Calculated properties

* N(CH3)3 adsorbed on the Al/Ru termination of RuAl(110): rev-vdW-DF2 (remark: this method missed its lab check on binding energies) adsorption free energy in the harmonic approximation at 200 °C and 10 Pa 0.19 eV, adsorption free energy in the harmonic approximation at 300 °C and 10 Pa 0.44 eV, adsorption free energy in the harmonic approximation at 400 °C and 10 Pa 0.69 eV